At the r2SCAN level, a Se atom occupying a Sb lattice site (Se<sub>Sb</sub>) (next to 4 In) in In<sub>4</sub>AlAs<sub>3</sub>Sb<sub>2</sub> in No. 160 (1 of 8 replaced) shows a ΔE<sub>sub</sub> of -0.45 eV. At the r2SCAN+SOC level, a Ti atom occupying a Zr lattice site (Ti<sub>Zr</sub>) (site 3 of 3) in HfZr<sub>5</sub>P<sub>6</sub> in No. 12 (1 of 15 replaced) (remark: doubtful: it includes the strain energy of another functional's geometry) shows a ΔE<sub>sub</sub> of 0.76 eV. At the HSE06 level, a La atom occupying a Ca lattice site (La<sub>Ca</sub>) in Cs<sub>2</sub>Ca<sub>2</sub>PAs in No. 99 (1 of 8 replaced) (remark: doubtful: it includes the strain energy of another functional's geometry) shows a ΔE<sub>sub</sub> of 0.70 eV. At the r2SCAN level, a Ti atom occupying a Nb lattice site (Ti<sub>Nb</sub>) (next to 2 As and 4 P) in TaNbAsP in No. 1 (1 of 12 replaced) (remark: doubtful: it includes the strain energy of another functional's geometry) shows a ΔE<sub>sub</sub> of -0.19 eV. At the r2SCAN+SOC level, a Cl atom occupying a P lattice site (Cl<sub>P</sub>) in TiPt<sub>5</sub>P in No. 123 (1 of 4 replaced) shows a ΔE<sub>sub</sub> of 3.77 eV. According to r2SCAN, a Sn atom occupying an In lattice site (Sn<sub>In</sub>) (site 2 of 6) in In<sub>6</sub>NP<sub>3</sub>As<sub>2</sub> in No. 6 (1 of 12 replaced) has a ΔE<sub>sub</sub> of 0.57 eV. At the WC level, a Pd atom occupying a Si lattice site (Pd<sub>Si</sub>) (12-fold site) in TiSi<sub>2</sub> in No. 15 (1 of 20 replaced) (remark: doubtful: it includes the strain energy of another functional's geometry) shows a ΔE<sub>sub</sub> of 0.18 eV. According to WC, a Sb atom occupying a Se lattice site (Sb<sub>Se</sub>) in LiInSe<sub>2</sub> in No. 141 (1 of 16 replaced) (remark: doubtful: it includes the strain energy of another functional's geometry) has a ΔE<sub>sub</sub> of 2.12 eV. According to PET-OMat-S (machine-learned potential), a P atom occupying a Se lattice site (P<sub>Se</sub>) in Cu<sub>5</sub>Se<sub>2</sub>O in No. 11 (1 of 8 replaced) has a ΔE<sub>sub</sub> of 0.37 eV. According to PET-OMat-S (machine-learned potential), a Bi atom occupying a Mo lattice site (Bi<sub>Mo</sub>) in Ti<sub>4</sub>MoC<sub>4</sub>N in No. 166 (1 of 4 replaced) has a ΔE<sub>sub</sub> of 8.11 eV. At the PET-OMat-S (machine-learned potential) level, a Bi atom occupying a Mn lattice site (Bi<sub>Mn</sub>) in TlCuMnSe<sub>2</sub> in No. 119 (1 of 5 replaced) (remark: not the ground state) shows a ΔE<sub>sub</sub> of 1.39 eV. At the MACE-MPA-0 (machine-learned potential) level, antimony substituting for tin (Sb_{Sn}) in stannite SnHgCu2Te4 (sublattice concentration 1/4) shows a ΔE<sub>sub</sub> of 0.72 eV. At the optB88-vdW level, a P atom occupying a S lattice site (P<sub>S</sub>) (site 2 of 5) in a sheet of ZrSn<sub>4</sub>S<sub>10</sub> (1 of 20 replaced) (remark: doubtful: it includes the strain energy of another functional's geometry) shows a ΔE<sub>sub</sub> of 2.33 eV. According to PET-OMAD-S (machine-learned potential), a K atom occupying a Na lattice site (K<sub>Na</sub>) in Na<sub>2</sub>LiAu<sub>3</sub> in No. 194 (1 of 12 replaced) has a ΔE<sub>sub</sub> of 0.45 eV. According to mBEEF, a Pt atom occupying an In lattice site (Pt<sub>In</sub>) in thortveitite-type In<sub>2</sub>Ge<sub>2</sub>O<sub>7</sub> in No. 12 (1 of 6 replaced) (remark: doubtful: it includes the strain energy of another functional's geometry) has a ΔE<sub>sub</sub> of 5.07 eV. At the r2SCAN+rVV10 level, a Pt atom occupying a Ti lattice site (Pt<sub>Ti</sub>) in TiS<sub>3</sub> in No. 11 (1 of 8 replaced) shows a ΔE<sub>sub</sub> of 4.70 eV. At the PBEsol level, an In atom occupying a Sn lattice site (In<sub>Sn</sub>) in SnGe<sub>6</sub>Se<sub>3</sub>Te<sub>4</sub> in No. 8 (1 of 4 replaced) shows a ΔE<sub>sub</sub> of 0.14 eV. According to r2SCAN+SOC, a Ba atom occupying a Sr lattice site (Ba<sub>Sr</sub>) in SrCuZn<sub>3</sub> in No. 15 (1 of 6 replaced) (remark: doubtful: it includes the strain energy of another functional's geometry) has a ΔE<sub>sub</sub> of 0.31 eV. At the PET-OMat-S (machine-learned potential) level, Fe substituting for Co in U2Co2Al in P4/mbm (1 in 12) shows a ΔE<sub>sub</sub> of 0.14 eV. At the r2SCAN+SOC level, Pt substituting for Cu in Ba2CuO3 in Immm (1 in 5) (remark: doubtful: it includes the strain energy of another functional's geometry) shows a ΔE<sub>sub</sub> of -0.27 eV. According to N12, a Rh atom occupying a Ge lattice site (Rh<sub>Ge</sub>) (site 1 of 2) in Pt<sub>2</sub>Ge in No. 157 (1 of 9 replaced) (remark: doubtful: it includes the strain energy of another functional's geometry) has a ΔE<sub>sub</sub> of 3.11 eV. At the r2SCAN+D3(BJ) level, S substituting for Se (site 1 of 2) in Ag2Ga2Se3Te in C2 (1 in 12) shows a ΔE<sub>sub</sub> of -0.28 eV. According to PET-OMat-S (machine-learned potential), a Pb atom occupying a Ge lattice site (Pb<sub>Ge</sub>) in GeCu<sub>2</sub>O<sub>4</sub> in No. 15 (1 of 4 replaced) has a ΔE<sub>sub</sub> of 2.32 eV. At the r2SCAN level, P substituting for N in Ti3ZnN in Cmcm (1 in 6) shows a ΔE<sub>sub</sub> of 2.69 eV.